{"compound": "AuCu2La", "space_group": "P4/mmm", "system": "on the lattice of LaPd2Au", "method": "HSE", "lowest optical-branch frequency at the BZ center (negative for an imaginary mode) [cm-1]": -88.59}
{"compound": "SnAs2Se2Te2", "space_group": "R3m", "system": "on the lattice of SnSb2Se2Te2", "method": "rVV10", "lowest optical-branch frequency at the BZ center (negative for an imaginary mode) [cm-1]": -86.53}
{"compound": "NiCuSb2", "space_group": "P-3m1", "system": "+2% biaxial strain in the (11-20) plane", "method": "HSE", "lowest optical-branch frequency at the BZ center (negative for an imaginary mode) [cm-1]": 101.1}
{"compound": "Pt3YP", "space_group": "P4mm", "system": "-2% biaxial strain in the (001) plane", "method": "HSE", "lowest optical-branch frequency at the BZ center (negative for an imaginary mode) [cm-1]": 81.69}
{"compound": "In2PbGeTe2", "space_group": "Cm", "system": "+3% biaxial strain in the (001) plane, other dimensions held", "method": "r²SCAN+rVV10", "remark": "doubtful: differences from other cells or methods may come from unequal k-meshes, smearings or other settings", "lowest optical-branch frequency at the BZ center (negative for an imaginary mode) [cm-1]": 27.98}
{"compound": "AuPdBa2P2", "space_group": "P-6m2", "system": "at 4 GPa", "method": "MACE-MPA-0 (machine-learned potential)", "lowest optical-branch frequency at the BZ center (negative for an imaginary mode) [cm-1]": 68.19}
{"compound": "Sc2LaS3", "space_group": "P-3m1", "method": "GGA-PBEsol", "lowest optical-branch frequency at the BZ center (negative for an imaginary mode) [cm-1]": 117.6, "ab-plane electron-phonon resistivity at 300 K [uOhm cm]": 22.76, "phonon contribution to the c-axis resistivity at 300 K [uOhm cm]": 20.69, "λep": 0.473, "conduction-electron mean free path at 300 K [nm]": 5.379}
{"compound": "Fe5Nb", "space_group": "F-43m", "system": "at 6 GPa", "method": "r²SCAN", "lowest optical-branch frequency at the BZ center (negative for an imaginary mode) [cm-1]": 163.9}